First-principles data

According to r2SCAN, Sn-119 Mossbauer data on MgNiPdSn (space group F-43m) has a tin isomer shift referenced to SnO2 or CaSnO3 of 1.35 mm/s and a QS(Sn) of 0.00 mm/s.

According to r2SCAN, Sc3Cu8Ag (space group P3m1) has a theoretical Eg of 0.00 eV.